We ran r²SCAN on SrNpVO6 [P312] and found that its magnetisation is 0.18 T.